Simulation summary

r2SCAN run on trigonal Ni2ScCaP2 in P-3m1 finished: absorptive part ε_2 of the interband dielectric function averaged from 800 to 2500 nm = 26
r2SCAN run on Mg2In8Sn in P4/mmm finished: In–Sn nearest-neighbor distance = 3.14 Å, Mg–In nearest-neighbor distance = 3.22 Å, shortest In–In bond length = 3.23 Å